DFT results

Q: What does r2SCAN+rVV10//rev-vdW-DF2 give for CH₃NCH₂(ads) → CH₂NCH₂(ads) + H(ads) on tetragonal MoSi₂(110) (Mo/Si termination) (remark: the same calculation in rev-vdW-DF2 missed its lab check)?
A: The ETS − EIS, with the adsorbed reactant as initial state is 0.98 eV and the ETS relative to the gas-phase reactant is -1.38 eV.

Task: estimate the rev-vdW-DF2 result for the loss of one H atom from adsorbed H₂O₂ to the Cu(111) surface, leaving OOH* and H* (remark: this method missed its lab check; a lower path, on which other bonds change too, may exist).
Answer: ETS − EIS, with the adsorbed reactant as initial state 0.85 eV and ETS relative to the gas-phase reactant 0.46 eV

Task: estimate the optB88-vdW//rev-vdW-DF2 result for the reaction NHNH* → NHN* + H* on Mo(110) (remark: the same calculation in rev-vdW-DF2 missed its lab check).
Answer: ETS − EIS, with the adsorbed reactant as initial state 1.21 eV and ETS relative to the gas-phase reactant -2.45 eV

Q: What does rev-vdW-DF2 give for the loss of one Cl atom from adsorbed SiCl(CH₃)₃ to the Ni(111) surface, leaving Si(CH₃)₃* and Cl* (remark: this method missed its lab check)?
A: The ETS − EIS, with the adsorbed reactant as initial state is 0.68 eV and the ETS relative to the gas-phase reactant is 0.11 eV.

Q: What does RPBE//rev-vdW-DF2 give for the reaction CH2NH2* → CH2* + NH2* on Si-terminated C54-TiSi2(111)?
A: The ETS − EIS, with the adsorbed reactant as initial state is 1.27 eV.

Task: estimate the rev-vdW-DF2 result for CH₃O(a) → CH₃(a) + O(a) on the (110) face of CsCl-prototype RuSi terminated by both Ru and Si (remark: this method missed its lab check; the program warned about an electronic state).
Answer: ETS − EIS, with the adsorbed reactant as initial state 1.50 eV

Q: What does rev-vdW-DF2 give for the reaction CH2C(CH)N* → CH2CN* + CH* on Si-terminated TaSi2(10-12) (remark: this method missed its lab check)?
A: The ETS − EIS, with the adsorbed reactant as initial state is 0.76 eV.

Q: What does r2SCAN+rVV10//rev-vdW-DF2 give for the reaction Ir(EtCp)(chd)* → Ir(EtCp)* + chd* on Ir(211) precovered with 1.6 (EtCp) per nm² (1.82 nm² cell, chd: 1,3-cyclohexadiene) (remark: the same calculation in rev-vdW-DF2 missed its lab check on clean surfaces' barriers)?
A: The ETS − EIS, with the adsorbed reactant as initial state is 0.72 eV and the ETS relative to the gas-phase reactant is -2.90 eV.

Q: What does rev-vdW-DF2 give for the surface reaction AlF₂_ads → AlF_ads + F_ads on IrAl(110), Al/Ir termination (remark: this method missed its lab check)?
A: The ETS − EIS, with the adsorbed reactant as initial state is 0.99 eV.

Task: estimate the optB88-vdW//rev-vdW-DF2 result for SiH₃F_ads → SiH₃_ads + F_ads on silicon-terminated NbSi₂(10-12) (remark: the same calculation in rev-vdW-DF2 missed its lab check).
Answer: ETS − EIS, with the adsorbed reactant as initial state 0.57 eV and ETS relative to the gas-phase reactant -0.28 eV

Q: What does r2SCAN+rVV10//rev-vdW-DF2 give for the loss of one H atom from adsorbed Ru(C₂H₅)Cl₃ to the Ru(0001) surface, leaving Ru(C₂H₄)Cl₃* and H* (remark: the same calculation in rev-vdW-DF2 missed its lab check)?
A: The ETS − EIS, with the adsorbed reactant as initial state is 0.62 eV.

Q: What does r2SCAN+rVV10//rev-vdW-DF2 give for Ta(NH)Br₃* dissociation into TaBr₃* + NH* on the nitrogen-terminated (10-11) surface of ε-TaN (remark: the same calculation in rev-vdW-DF2 missed its lab check; the saddle has no imaginary mode on a rigid slab; the barrier may be too low, as DFT didn't follow the whole path)?
A: The ETS − EIS, with the adsorbed reactant as initial state is 0.59 eV.

Q: What does r2SCAN+rVV10//rev-vdW-DF2 give for the reaction TiCpNCl3* → TiCpNCl2* + Cl* on N/Ti-terminated TiN(100) (remark: the same calculation in rev-vdW-DF2 missed its lab check)?
A: The ETS − EIS, with the adsorbed reactant as initial state is 0.48 eV.

Task: estimate the optB88-vdW//rev-vdW-DF2 result for the dissociation of Mo(HCl)NCl₃* into MoNCl₃* and HCl* on Mo/N-terminated β-Mo₂N(001) (remark: the same calculation in rev-vdW-DF2 missed its lab check; only an estimate, as no saddle converged).
Answer: ETS − EIS, with the adsorbed reactant as initial state 0.20 eV

Task: estimate the RPBE//rev-vdW-DF2 result for the reaction PFO* → PF* + O* on Rh(111).
Answer: ETS − EIS, with the adsorbed reactant as initial state 1.44 eV

Q: What does r2SCAN+rVV10//rev-vdW-DF2 give for the reaction SiHI* → SiI* + H* on Si-terminated TiSi(210) (axes b < c < a) (remark: the same calculation in rev-vdW-DF2 missed its lab check)?
A: The ETS − EIS, with the adsorbed reactant as initial state is 0.50 eV.

Q: What does RPBE//rev-vdW-DF2 give for *SiH₂CH₃ → *SiHCH₃ + *H on t-WSi₂(112) (tetragonal phase, Si-terminated) (remark: the saddle has no imaginary mode on a rigid slab)?
A: The ETS − EIS, with the adsorbed reactant as initial state is 0.46 eV.

Task: estimate the RPBE//rev-vdW-DF2 result for the loss of one Br atom from adsorbed WOBr₃ to the W(110) surface, leaving WOBr₂* and Br* (remark: a bond is so stretched that an adsorbate may be little more than its pieces; the barrier may be too low, as DFT didn't follow the whole path; the path may not begin at the reactant's pose; DFT didn't follow the whole path).
Answer: ETS − EIS, with the adsorbed reactant as initial state 0.23 eV

Task: estimate the r2SCAN+rVV10//rev-vdW-DF2 result for CH₃NH₂_ads → CH₂NH₂_ads + H_ads on aluminum-terminated RuAl(100) (remark: the same calculation in rev-vdW-DF2 missed its lab check; the program warned about an electronic state).
Answer: ETS − EIS, with the adsorbed reactant as initial state 1.53 eV

Task: estimate the rev-vdW-DF2 result for the surface reaction CH₃C(CH₂)CH₂_ads → CH₃C(CH)CH₂_ads + H_ads on RhAl(110), Al/Rh termination (remark: this method missed its lab check).
Answer: ETS − EIS, with the adsorbed reactant as initial state 0.85 eV

Task: estimate the rev-vdW-DF2 result for the reaction Mo((CH3)3CN)2(N(CH3)2)* → Mo((CH3)3CN)(N(CH3)2)* + (CH3)3CN* on Si-terminated Mo3Si(110) (remark: this method missed its lab check).
Answer: ETS − EIS, with the adsorbed reactant as initial state 0.81 eV

Task: estimate the rev-vdW-DF2 result for CCCC(ads) → CCC(ads) + C(ads) on mixed-terminated (Al/Ni) NiAl(110) (remark: this method missed its lab check).
Answer: ETS − EIS, with the adsorbed reactant as initial state 1.47 eV

Task: estimate the r2SCAN+rVV10//rev-vdW-DF2 result for the reaction AlH2(N(CH3)3)* → AlH2* + N(CH3)3* on Al-terminated θ-CuAl2(001) (remark: the same calculation in rev-vdW-DF2 missed its lab check).
Answer: ETS − EIS, with the adsorbed reactant as initial state 0.87 eV

Task: estimate the RPBE//rev-vdW-DF2 result for decomposition of adsorbed Ni(CH₂CHCH₂)(CH₂CHCH) to adsorbed Ni(CH₂CHCH₂) and adsorbed CH₂CHCH on Ni/Si-terminated NiSi(111).
Answer: ETS − EIS, with the adsorbed reactant as initial state 0.06 eV

Q: What does RPBE//rev-vdW-DF2 give for the surface reaction CH₃NH_ads → CH₃N_ads + H_ads on Al₃Sc(111), Al/Sc termination?
A: The ETS − EIS, with the adsorbed reactant as initial state is 0.93 eV.

Q: What does RPBE//rev-vdW-DF2 give for the reaction Al(CH2CHCH2)(N(CH3)2)2* → Al(N(CH3)2)2* + CH2CHCH2* on Al/Co-terminated CoAl(110) (remark: the program warned about an electronic state)?
A: The ETS − EIS, with the adsorbed reactant as initial state is 0.47 eV.

Q: What does RPBE//rev-vdW-DF2 give for the reaction ZrCpCl2* → ZrCl2* + (Cp)* on Si-terminated ZrSi2(021) (axes c < a < b) (remark: close to its periodic image, so may depend on the cell's size; the barrier may be too low, as DFT didn't follow the whole path; a much lower path may exist)?
A: The ETS − EIS, with the adsorbed reactant as initial state is 1.86 eV.

Q: What does rev-vdW-DF2 give for the elementary step Co(CO)₂* + * → Co(CO)* + CO* on Si-terminated CoSi₂(111) (remark: this method missed its lab check)?
A: The ETS − EIS, with the adsorbed reactant as initial state is 0.05 eV.

Task: estimate the r2SCAN+rVV10//rev-vdW-DF2 result for the reaction cyclo[CH(SiI3)CHCHCHCH]* → (Cp)* + SiI3* on Co/Si-terminated CoSi(100) (remark: the same calculation in rev-vdW-DF2 missed its lab check; the slab's lower magnetic state isn't used).
Answer: ETS − EIS, with the adsorbed reactant as initial state 0.84 eV and ETS relative to the gas-phase reactant -1.70 eV

Q: What does optB88-vdW//rev-vdW-DF2 give for the dissociation of SiI₃N(C(CH₃)(NCH₃))(CH₃)* into Me-amd* and SiI₃* on the Si-terminated IrSi(011) surface (axes b < a < c) (Me-amd: N,N'-dimethylacetamidinate) (remark: the same calculation in rev-vdW-DF2 missed its lab check; a lower, chelated state may have been missed; the path may rise further; a lower path, on which other bonds change too, may exist; only an estimate, as no saddle converged; further bonds break past the saddle)?
A: The ETS − EIS, with the adsorbed reactant as initial state is 0.61 eV.

Task: estimate the r2SCAN+rVV10//rev-vdW-DF2 result for CHCCHCCH* → CHCCH* + CHC* on Si-terminated PtSi(011) (b < a < c) (remark: the same calculation in rev-vdW-DF2 missed its lab check; a much lower path may exist).
Answer: ETS − EIS, with the adsorbed reactant as initial state 2.34 eV

Q: What does rev-vdW-DF2 give for H–N bond scission of NH* to H* + N* over the Si termination of Mo₅Si₃(110) (remark: this method missed its lab check)?
A: The ETS − EIS, with the adsorbed reactant as initial state is 1.55 eV.